We ran r2SCAN on As2Mg (space group I4_122, No. 98) and found that its directional harmonic mean hole mass ⟨1/mh*⟩⁻¹ is 0.325 m_0 and its highest Γ-point phonon frequency of the simulation cell is 288.3 cm-1.
When Rb5CuSbAs (space group R3m) is calculated with PET-MAD-S 1.6 (machine-learned potential), the VRH shear modulus G is 7.77 GPa, the Young's modulus (Voigt–Reuss–Hill average) is 20.19 GPa, the elastic stiffness constant C11 is 31.22 GPa, the elastic stiffness constant C12 is 14.01 GPa, the elastic stiffness constant C13 is 5.24 GPa and the elastic stiffness constant C33 is 39.76 GPa.
When ordered In0.4Al0.6As (space group I-4m2, No. 119) (at 3 GPa) is calculated with PET-MAD-S 1.6 (machine-learned potential), the lowest zone-center optical phonon frequency (negative if imaginary) is 47.60 cm-1.
When CSi7 (space group Pmm2, No. 25) is calculated with r2SCAN (remark: without LO-TO splitting), the maximum zone-center phonon frequency (no LO-TO splitting) is 701 cm-1.
We ran HISS on Al2Pt9Sn (space group P-3m1, No. 164) (remark: without LO-TO splitting) and found that its maximum zone-center phonon frequency (no LO-TO splitting) is 237 cm-1.
We ran PET-MAD-S 1.6+D3(BJ) (machine-learned potential) on S2Sn (space group R-3m, No. 166) (+0.8% biaxial strain in the (0001) plane) and found that its V/N is 23.2 A^3/atom.
We ran r2SCAN on D022 Ni3V (+1.6% uniaxial strain along [001], other dimensions held) and found that its average DOS within approximately ±0.2 eV of the Fermi level is 0.645 states/eV per atom, its mean Fermi speed is 2.854 10⁵ m/s, its energy difference ΔE with respect to the unstrained lattice is 3.015 meV per atom and its uniaxial normal stress (compression negative) is 5.293 GPa.
When Ca2CuO4 (space group I4/mmm, No. 139) is calculated with MACE-MPA-0 (machine-learned potential), the enthalpy of formation is -1.97 eV per atom.